Computed values

crystal; space group; method; width of the spectral range with hyperbolic behavior [eV]; C* value in CIELAB colour space; CIE L*; CIELAB a*; CIE 1976 colour parameter b*; plasma energy (minimum over polarisation directions) [eV]
PaHfCo2; P21/m, #11; r²SCAN; 0.00; 1; 80.8; 0.00; 1; 2.68
A15 Mo3Sn; -; r²SCAN; 0.00; 3; 82.4; -3; 1; 5.38
Cu4Zn3Ga; P4/mmm; r²SCAN; 0.00; 6; 77; -2; -6; 8.91
Ni19Ge12; C2; r²SCAN; 0.00; 11; 75; 1; 11; 2.54
ZrMoN; P4/nmm, #129; r²SCAN; 0.00; 7; 71; 2; -7; 4.71
Ti6Al2C; P-3m1, #164; r²SCAN; 0.00; 4; 75.8; 4; 0.0; 1.48
LaMg2Bi2; P-3m1; r²SCAN; 0.43; 3; 71; -1; 3; 1.08
NiGaSn; F-43m, #216; r²SCAN; 0.00; 13; 80; -8; -10; 7.33
Sc5SbSe4; Immm, #71; r2SCAN+rVV10; 0.00; 6; 54.7; 5; -3; 4.03
La2Sb; I4/mmm; r2SCAN+rVV10; 0.00; 4; 71; 0.00; 4; 1.71
Pt3Te2; Cmcm; r²SCAN; 0.00; 6.6; 81; 2; 6; 2.81
Mn2CoAl; Fm-3m, #225; r²SCAN; 0.00; 6; 74.6; 5; -3; 5.67